compound  symmetry  system  method  ΔH_mix [meV per atom]  alloy interaction parameter [eV per shared site]  net spin magnetic moment per atom [μB/atom]  crystal density [g/cc]  excess volume over the linear Vegard interpolation between end members [%]
Fe1.5Ni0.5MnAl  I4/mmm  random mixed crystal  r2SCAN meta-GGA  20.9  0.222  1.83  6.41  0.5